Pt10AuAlAsP (Pmm2) was studied in DFT-r2SCAN (remark: doubtful: it includes the strain energy of another functional's geometry), where its E_mix (ref. Pt10AuAlP2 and Pt10AuAlAs2, both Pmmm) equals 3.312 meV/atom.